Simulation summary

compound, symmetry, system, functional, work function Φ [eV]
ZrFe3, Pm-3m, (111) surface, r²SCAN, 3.68
HoFeCo, Imma, (011) surface, r²SCAN, 2.83